Computed values

r2SCAN+U run on BeCr2O4 (Pnma) finished: rms vibrational amplitude of beryllium along a single axis at T = 0 K = 0.057 Å, rms vibrational amplitude of chromium along a single axis at T = 0 K = 0.035 Å, rms vibrational amplitude of oxygen along a single axis at T = 0 K = 0.048 Å